DFT results

Calculations on the gas-phase oxidative-addition pathway from Ru(CO)4 + CH3OH to RuH(CH3O)(CO)4 with ωB97X-D3(BJ) yield an O–H distance in the product (broken bond) of 2.63 Å, a Mayer bond order of the broken O-H bond in the product of 0.00, a newly formed Ru–O bond distance in the product of 2.05 Å, a Mayer bond order between the newly bonded Ru and O atoms in the product of 0.72, a newly formed Ru–H bond distance in the product of 1.62 Å and a Mayer bond order between the newly bonded Ru and H atoms in the product of 0.84. Calculations on the gas-phase oxidative addition MoCp(CO)(NO) + H2O → MoHCp(OH)(CO)(NO) with ωB97X-D3(BJ) yield a length of the oxygen–hydrogen bond that reacts in the second reactant of 0.96 Å, a Mayer bond order of the reacting O-H bond in the second reactant of 1.00 and a q_Hirshfeld(O) in reactant 2 of -0.33 e. Calculations on the gas-phase abstraction Ni(acac)2 + OH → Ni(CH3C(O)CHC(CH2)O)(acac) + H2O (acac: acetylacetonate) with ωB97X-D3(BJ) yield an interatomic distance R(O-H) of the newly created bond in the second product of 0.96 Å, a Mayer's bond order for the new oxygen-hydrogen bond in the second-listed product of 1.00 and a charge on the oxygen centre in the second product by Hirshfeld partitioning of -0.33 e.